First-principles data

Calculations on the Ca-Ag-Ga compound CaAg3Ga2 (#65) with HISS yield a bulk modulus of 69 GPa.
With PET-OMat-S (machine-learned potential), we obtain for Mn3ZnS2Te2 (R3m) (remark: not the ground state) a bulk modulus of 40 GPa.
Calculations on CdZn3SeTe3 (#38) with PBEsol yield a bulk modulus of 51 GPa.
Calculations on the La-Cu-Zn-Hg compound La2Cu4Zn3Hg (#21) with r²SCAN yield a bulk modulus of 82 GPa.
With PBEsol, we obtain for AuCu3-type YTl3 (#221) a bulk modulus of 57 GPa.
Calculations on the Ti-Mo compound Ti3Mo2 (#166) with HSE06 yield a bulk modulus of 166 GPa.
Calculations on the Mg-Au-Zn-Ga compound MgAu2ZnGa (#156) with PBEsol yield a bulk modulus of 93 GPa.
With PET-OMat-S (machine-learned potential), we obtain for Zr2VRh (P4/mmm) a bulk modulus of 114 GPa.
Calculations on the Y-Fe-Al compound YFeAl2 (#63) with PBEsol yield a bulk modulus of 88 GPa.
Calculations on the Ti-Nb-Ni compound Ti2NbNi (#123) with HSE06 yield a bulk modulus of 149 GPa.
With PET-OMAD-S (machine-learned potential), we obtain for Ti3SnO8 (C222) a bulk modulus of 177 GPa.
With PBEsol, we obtain for the Li-Ca-Zr-Au compound LiCaZrAu (#216) a bulk modulus of 69 GPa.
With rev-vdW-DF2, we obtain for AsSeBr (P63mc) a bulk modulus of 28 GPa.
With PBEsol, we obtain for LiScTe2 (lithium scandium telluride) (#166) a bulk modulus of 39 GPa.
With SevenNet-0 (machine-learned potential), we obtain for Ta4NbMo7 (I4/mmm) a bulk modulus of 228 GPa.
Calculations on Ba2HFCl2 (#115) with optPBE-vdW yield a bulk modulus of 40 GPa.
With PBEsol, we obtain for Ta2NbW3C4 (Pm) a bulk modulus of 322 GPa.
Calculations on Ca5Se4Te (#71) with PBEsol yield a bulk modulus of 49 GPa.
Calculations on Mg4Hg2Se4TeS (#8) with PET-MAD-S 1.6 (machine-learned potential) yield a bulk modulus of 46 GPa.
Calculations on the V-Fe-W compound V4FeW3 (#229) with PET-OMat-S (machine-learned potential) yield a bulk modulus of 229 GPa.
With PET-MAD-S 1.6 (machine-learned potential), we obtain for CsRbTe (P4/nmm) a bulk modulus of 12 GPa.
Calculations on FeAlGe (P4/nmm) with PET-OMat-S (machine-learned potential) yield a bulk modulus of 128 GPa.
With PBEsol, we obtain for the Ta-W-Rh compound Ta2WRh (#225) a bulk modulus of 260 GPa.
Calculations on MgCd2ZnSe4 (Pm) with PET-MAD-S 1.6 (machine-learned potential) yield a bulk modulus of 50 GPa.